{"compound": "KMgH3", "space_group": "Pm-3m", "system": "-0.75% biaxial strain in the (001) plane", "method": "SevenNet-l3i5 (machine-learned potential)", "frequency of the lowest Γ-point optical mode (negative values denote imaginary frequencies) [cm⁻¹]": 174.5}
{"compound": "SnSi4C5", "space_group": "I-4m2, no. 119", "method": "PET-OMAD-S (machine-learned potential)", "bulk modulus B0 [GPa]": 196}
{"compound": "BAlN2", "space_group": "Cm, no. 8", "method": "DFT (PBEsol)", "volume per atom [A^3/atom]": 8}
{"compound": "TiCrCSi", "space_group": "R3m", "system": "at 6 GPa", "method": "DFT-LDA", "DOS within ~0.2 eV of EF [states/eV per atom]": 0.931, "Fermi velocity averaged over the Fermi surface [10⁵ m/s]": 2.338}